Computed values

gaseous RuOClF3 | ωB97X-D3(BJ) | dipole moment 2.18 D
amorphous In-Ga-Zn oxide (In:Ga:Zn = 5:1:3), In atom (bonded to 5 O; to 6 O without the defect; 2.63 Å from the defect) at an O vacancy (charge +2; the missing O was bonded to 3 In; nearest metals In at 2.3 Å, In at 2.6 Å, In at 2.6 Å, Zn at 2.9 Å and In at 2.9 Å) | HSE06 on r²SCAN geometries (remark: such values missed their lab check, which had only other elements; a learned potential made the glass) | quadrupole coupling C_Q of ¹¹⁵In 82 MHz